Simulation summary

We ran r2SCAN+U on KFe2F6 in P4/mmm and found that its maximum local moment m_max is 3.83 μB, its magnetisation μ0M is 0.00 T, its absolute spin polarisation at the Fermi level is 0.0 % and its ferromagnetic stabilization energy relative to the lowest competing magnetic order is -46 meV per magnetic atom.
We ran r²SCAN on LiAgGaF6 in C2/c, no. 15 and found that its maximum local moment m_max is 0.61 μB, its magnetisation μ0M is 0.00 T and its ferromagnetic stabilization energy relative to the lowest competing magnetic order is -8 meV per magnetic atom.
When Na3GdH6 in P2_1/c, no. 14 is calculated with r2SCAN+rVV10 (remark: the magnetic order is undecided), the maximum local moment m_max is 6.83 μB, the magnetisation μ0M is 0.55 T and the ferromagnetic stabilization energy relative to the lowest competing magnetic order is 0.0 meV per magnetic atom.
We ran r²SCAN on Mn2Ga2S5 in P-3m1 and found that its maximum local moment m_max is 4.27 μB, its magnetisation μ0M is 0.00 T and its ferromagnetic stabilization energy relative to the lowest competing magnetic order is -57 meV per magnetic atom.
When Bi4MnS7 in C2/m is calculated with r²SCAN, the maximum local moment m_max is 4.30 μB, the magnetisation μ0M is 0.00 T and the ferromagnetic stabilization energy relative to the lowest competing magnetic order is -12 meV per magnetic atom.
We ran r2SCAN+U on FeTaV2O8 in Imm2, no. 44 (remark: the magnetic order is undecided) and found that its maximum local moment m_max is 3.98 μB, its magnetisation μ0M is 0.28 T and its ferromagnetic stabilization energy relative to the lowest competing magnetic order is -22 meV per magnetic atom.
We ran r2SCAN+U+rVV10 on WI2Cl2 in C2/m and found that its maximum local moment m_max is 1.28 μB, its magnetisation μ0M is 0.15 T and its ferromagnetic stabilization energy relative to the lowest competing magnetic order is 2 meV per magnetic atom.
When GdCl3 in P6_3/m, no. 176 is calculated with GGA-PBE, the maximum local moment m_max is 6.92 μB, the magnetisation μ0M is 0.00 T and the ferromagnetic stabilization energy relative to the lowest competing magnetic order is -1 meV per magnetic atom. In experiments on GdCl3 (P63/m), the saturation magnetisation is 0.844 T (Y(OH)3 type).